Calculated properties

* HgTl$_4$S$_2$(100) surface (space group P$\bar{1}$, No. 2), thickness t = 3.9 Å: HSE EA 2.75 eV